DFT results

When a (100) slab of Fe2AlB2 (space group Cmmm) (7.2 Å slab) is calculated with LDA, the magnetic moment per atom is 0.30 Bohr magnetons per atom. We ran AM05 on the (001) surface of Mo4GaS8 (space group F-43m) (14.5 Å film) and found that its magnetic moment per atom is 0.00 Bohr magnetons per atom. When the (110) surface of L10 NiFe (space group P4/mmm) (7.1 Å film) is calculated with PBEsol, the magnetic moment per atom is 1.73 Bohr magnetons per atom. When a (10-10) slab of MnNbAs2 (space group P-3m1) (6.2 Å slab) is calculated with PBEsol, the magnetic moment per atom is 0.90 Bohr magnetons per atom.